DFT results

At the LAK ΔSCF on r2SCAN geometries level, a Ga atom (with a share of the trapped electrons; neighbours O at 1.87, 1.89 and 1.94 Å; nearest metal Ga at 2.42 Å; 3.14 Å from the defect) at interstitial H (charge -1; as a hydroxyl; nearest metals Ga at 2.4 Å, Zn at 2.6 Å, In at 2.6 Å, Ga at 3.0 Å and Ga at 3.1 Å) in low-density non-crystalline InGaZnO₄ (mass density 4.75 g/cm³) (remark: not checked against measurements; a learned potential made the glass; metals trap two of the electrons, and in HSE06 such forms are almost never as stable as charge +1; includes a lasting rearrangement of the glass; without the cell's charged background, about 0.2 eV higher per unit of positive charge) shows a ΔEB(Ga 2p) with respect to the pristine-film Ga average of -0.56 eV.